DFT results

## bare silicon (001) wafer surface, 2×1 reconstructed, reaction Si2H6(g) → Si2H5* + H* (dissociative adsorption) at the two atoms of one dimer (bare Ge and bare Ge), slab model with a 2.36 nm² lateral cell
r²SCAN+rVV10 results
formed Si-Ge bond length in the final state (FS): 2.38 Å
formed H-Ge bond length in the final state (FS): 1.54 Å

## bare germanium (001) wafer surface, 2×1 reconstructed, reaction SiHCl3(g) → SiCl3* + H* (dissociative adsorption) at the two atoms of one dimer (bare Ge and bare Ge), slab model with a 2.56 nm² lateral cell
r²SCAN+rVV10 results
formed Si-Ge bond length in the final state (FS): 2.37 Å
formed H-Ge bond length in the final state (FS): 1.54 Å